1. beryllium-doped Hf0.5Zr0.5O2 in the polar Pca2_1 phase, Be on 3.12% of cation sites with compensating V_O on 1.56% of O sites, (111) epitaxial film, -2% biaxial strain, alloy modeled by one Zr16Hf15BeO63 SQS: r²SCAN+rVV10 CN_eff(Be) 3.7, average bond distance of Be to its bonded neighbors 1.691 Å, CN_eff(Hf) 6.7, average bond distance of Hf to its bonded neighbors 2.114 Å, CN_eff(Zr) 6.7, average bond distance of Zr to its bonded neighbors 2.133 Å
2. dissociation step C2H5(a) → CH3(a) + CH2(a) on the Si-terminated (10-11) slab of hexagonal MoSi2: rev-vdW-DF2 (remark: this method missed its lab check) transition-state energy relative to the adsorbed reactant 2.08 eV
3. hydrogenated amorphous silicon carbonitride (SiCN:H) with 21% H (modelled as Si46N32C26H28), one H2O molecule, at one cell's lowest site, centred 2.14 Å from the nearest atom of the undisturbed glass, closest contact H to N 2.00 Å, at rest: r²SCAN+rVV10 (remark: the glass is a bond-switching model; for the intact gas, which may also react with the glass) overall charge on the molecule by Bader partitioning -0.02 e, maximum bond length in the molecule 0.982 Å, maximum displacement magnitude among the glass matrix atoms 1.32 Å, glass strain energy 0.01 eV
4. GaAs (gallium monoarsenide), manganese interstitial: HSE06 shortest Mn–As bond length, q = +1 2.40 Å
5. amorphous SiO2 surface bearing 4.1 OH groups per nm², MoCl5 adsorbed on a full inhibitor layer of bis(dimethylamino)dimethylsilane (bound by SiMe2(NMe2)2 + H* → SiC4H12N* + C2H7N; 2.1 per nm²), less one molecule per cell,, 1.45 nm² surface unit cell, gas-phase pressure of 10 Pa: transition-state theory on optB88-vdW//r²SCAN+rVV10 (remark: not checked against measurements; a better pose may have been missed; one patch of a glass that a learned potential made; the reference layer relaxed to a lower form; the slab has a lower form; with estimated vibrations) base-10 logarithm of the equilibrium fractional coverage of the intact adsorbate at 400 °C, without reactions -7.4
6. amorphous 1:1:2 indium-gallium-zinc oxide, In atom (neighbours O at 2.12, 2.16, 2.17, 2.21, 2.24 and 2.26 Å; nearest metal Zn at 2.94 Å; 4.4 Å from the defect) at an O vacancy (charge +1; the missing O was bonded to 2 In, 1 Ga and 1 Zn; nearest metals Ga at 1.9 Å, In at 2.1 Å, Zn at 2.5 Å, In at 2.7 Å and Ga at 3.0 Å): LAK on r²SCAN geometries (remark: not checked against measurements; a learned potential made the glass; the isotropic part lacks core polarization; this form is never the stable one in HSE06) isotropic part of the ¹¹⁵In hyperfine tensor 52.9 MHz, principal ¹¹⁵In hyperfine coupling constant of least magnitude 52.1 MHz, ¹¹⁵In HFCC (intermediate-magnitude principal component) 52.5 MHz, ¹¹⁵In HFCC (largest-magnitude principal component) 54.2 MHz
7. glassy InGaZnO4, interstitial H (charge 0; as H on metal; nearest metals Zn at 1.8 Å, Zn at 2.3 Å, In at 3.2 Å, Ga at 3.2 Å and In at 3.3 Å): LAK on r²SCAN geometries (remark: not checked against measurements; a learned potential made the glass; the structure isn't a minimum in HSE06; this form is never the stable one in HSE06) In, Ga and H hyperfine-induced ESR width (SD of the full spectrum about its centre) 18.7 mT, residual In, Ga and H hyperfine-induced ESR width without the dominant nucleus (SD of the full spectrum about its centre) 3.7 mT, normalized participation ratio of the spin density (~170-atom cell) 0.031
8. GeSi3 (space group #115), tungsten interstitial, chemically ordered alloy: r²SCAN with HSE06 band edges (remark: a lower state may be missing; a further charge may be stable; this method missed its lab check) sole stable charge state 0.00 e
9. F-covered Re(0001) (8.6 F atoms per nm² on the terrace), etch step *ReF3 + *F → ReF4(g) (the Re is an adatom, and takes F from the terrace), 1.05 nm² supercell: rev-vdW-DF2//r²SCAN+rVV10 (remark: not checked against measurements; the open-shell product is less sure) reaction energy to the separated products 3.56 eV, desorption energy (E_des) of the gas-phase product 3.68 eV
10. amorphous 3:2:1 indium-gallium-zinc oxide, O atom (bonded to 3 In and 1 Ga; 3.09 Å from the defect) at an O vacancy (charge 0; the missing O was bonded to 2 In and 2 Ga; nearest metals In at 1.9 Å, Ga at 2.2 Å, In at 2.3 Å, Ga at 2.4 Å and In at 2.9 Å): r2SCAN (remark: such values missed their lab check; a learned potential made the glass) C_Q(¹⁷O) 2.09 MHz, quadrupolar asymmetry parameter ηQ 0.63
11. O solute at the Ir Σ5(210)[001] STGB (fcc), interstitial solute, areal density 6.05 nm⁻²: LAK + Landauer transport (remark: the same calculation in r2SCAN missed its lab check on pure metals' clean boundaries; the solute changed the boundary's structure) excess specific resistance relative to the clean boundary 0.233 fΩ m², areal resistance 0.720 fΩ m², mean electron reflection probability 59.3 %, G/A (Landauer) 0.8230 ×10¹⁵ S/m²
12. amorphous 4:2:3 indium-gallium-zinc oxide, O atom (bonded to 3 In and 1 Zn; 3.43 Å from the defect) at interstitial H (charge -1; as a hydroxyl; nearest metals Ga at 2.4 Å, Zn at 2.5 Å, Ga at 2.8 Å, Ga at 2.9 Å and In at 3.0 Å): HSE06 on r²SCAN geometries (remark: such values missed their lab check; a learned potential made the glass; it may ionize in a larger cell; metals trap two of the electrons, and in HSE06 such forms are almost never as stable as charge +1; includes a lasting rearrangement of the glass) C_Q(¹⁷O) 2.19 MHz